{"compound": "Mg₂CoSn", "space_group": "P6₃/mmc, No. 194", "system": "Sb atom occupying a Sn lattice site, 1 of 8 replaced", "method": "r2SCAN+SOC", "density of states N(E) averaged over approximately EF ± 0.4 eV [states/eV per atom]": 0.542}
{"compound": "Y₃ScO₆", "space_group": "Cmc2₁, No. 36", "method": "rVV10", "calculated largest energy gap near the Fermi level [eV]": 3.759, "calculated E_gap (HOMO-LUMO) [eV]": 3.759}